formula  symmetry  theory  volume [Å³/atom]
Bi4InLa2  #115  r2SCAN+rVV10  32.7